Simulation summary

Compound, Space group, System, Theory, Remark, Result
a-In-Ga-O (cation ratio In:Ga = 2:1), -, "In atom (bonded to 5 O; to 6 O without the defect; 2.43 Å from the defect) at an O vacancy (charge +2; the missing O was bonded to 1 In and 2 Ga; nearest metals Ga at 2.3 Å, Ga at 2.4 Å, In at 2.4 Å, Ga at 3.1 Å and Ga at 3.1 Å)", DFT (r2SCAN), "not checked against measurements; a learned potential made the glass; the structure isn't a minimum in HSE06; includes a lasting rearrangement of the glass; without the cell's charged background, about 0.2 eV higher per unit of positive charge; with the core hole its sign may differ", initial-state In 1s core-level binding energy shift relative to the In average in the defect-free film 0.38 eV; defect-induced initial-state shift in the In 1s binding energy of the same atom -0.03 eV
Mo, Im-3m, -, RPBE, not checked against measurements, Mo Frenkel pair formation energy for well-separated defects 10.02 eV
diamond cubic silicon, "Fd-3m, #227", "boron–carbon defect pair (B_Si–C_i), charge 0, spin 1/2, about C2v symmetry, nucleus: Si with 4 Si at 2.34 to 2.36 Å, 4.55 Å from the atom with the most spin, mean of 4 alike", DD-PBE0 on HSE06 geometries, -, atomic spin population (Voronoi partitioning) 0.013 electrons
Ir atom occupying an Ti site in amorphous Ti47N33O20, -, unweighted average over sites, PBEsol on r²SCAN geometries, not checked against measurements; a learned potential made the glass, substitution energy with bulk Ir and bulk Ti as reference states 3.94 eV
cubic tantalum monocarbide, -, -, r²SCAN with spin–orbit coupling, not checked against measurements, G/A (ballistic) across (001) 0.937 ×10¹⁵ S/m²; G/A (ballistic) across (110) 1.07 ×10¹⁵ S/m²; G/A (ballistic) across (111) 1.14 ×10¹⁵ S/m²; direction-averaged specific Sharvin conductance 1.07 ×10¹⁵ S/m²
rutile-phase TiO2 containing 2 Sc and 1 Mo in place of Ti atoms per 8 formula units, -, "lowest-energy config. found, stress = 0, s.g. Imm2, ideal-rutile axes a ≤ b", PBEsol on r²SCAN+rVV10 geometries, not checked against measurements, average Born effective charge of Ti along the a axis 5.45 e; mean Born charge of titanium in the b direction 5.45 e; average dynamical effective charge of titanium in the c direction 6.43 e; average Born effective charge of Mo along the a axis 6.03 e; mean Born charge of molybdenum in the b direction 6.03 e; average dynamical effective charge of molybdenum in the c direction 6.81 e
the reaction CO2* → CO* + O* on Si-terminated IrSi(011) (axes b < a < c), -, -, RPBE//rev-vdW-DF2, not checked against measurements, reaction energy at infinite separation of the adsorbed species 0.39 eV
a free-standing (111) film of 4 cation layers cut from polar orthorhombic (Pca21) HfO2, -, "polar axis c, with 4 H2O taken up on each face and 1 × (H⁺ taken off on the positive face and H⁺ added on the negative face) per 45 Å² cell", one-shot HSE06 on r²SCAN+rVV10 orbitals and geometries, not checked against measurements; the lowest empty level may be a vacuum state; some molecules are loosely bound and turn easily; sensitive to the arrangement of H; the k-mesh can miss a band edge, electron affinity of the positive polar surface 1.49 eV; electron affinity E_vac − EC on the side with negative bound polarization charge 0.55 eV; calculated bandgap energy (counting any surface states) 5.45 eV
non-crystalline In–Ga–Zn oxide with [In]:[Ga]:[Zn] = 2:2:1, -, "Ga atom (bonded to 5 O; 3.45 Å from the defect) at interstitial H (charge -1; as a hydroxyl; nearest metals Ga at 2.4 Å, In at 2.6 Å, In at 2.6 Å, In at 2.6 Å and In at 2.9 Å)", DFT (r2SCAN), "not checked against measurements; a learned potential made the glass; it may ionize in a larger cell; metals trap two of the electrons, and in HSE06 such forms are almost never as stable as charge +1; without the cell's charged background, about 0.2 eV higher per unit of positive charge; with the core hole its sign may differ", initial-state Ga 1s core-level binding energy shift relative to the Ga average in the defect-free film -0.35 eV; defect-induced initial-state shift in the Ga 1s binding energy of the same atom -0.25 eV
gaseous RhF5⁻, -, "doublet, anion of: rhodium pentafluoride", ωB97X-D3(BJ), -, distance from the Rh centre to the nearest ligand F atom 1.858 angstrom; longest Rh–F distance from the central atom to a ligand 1.884 angstrom; smallest F–Rh–F bond angle 90 degrees; largest ∠F–Rh–F 174 degrees
"wurtzite ZnO (11-20) slab model (space group P63mc, 10 cation layers, no substrate)", -, "H2O adsorbed on both faces, 3 per 29 Å² on each", one-shot HSE06 on r²SCAN+rVV10 orbitals and geometries, not checked against measurements; some molecules are loosely bound and turn easily; sensitive to the arrangement of H, "ionisation energy change ΔIE from the bare film (bulk band-edge reference, two-face average) -0.86 eV"
HfO2/SiO2/Si(110), -, Si atom (bonded to 4 O at 1.62 to 1.64 Å; 2.1 Å into the amorphous SiO2 from the Si/SiO2 interface at the channel's upper face) in a stack, r²SCAN ΔSCF on HSE06 geometries, atoms' shifts narrowly missed their lab check; one small model of the interface; the frozen core made Si's shifts 12% too large in test molecules; includes this model's interface dipole, ΔBE(Si 2p) vs. the mean in the Si interior 3.56 eV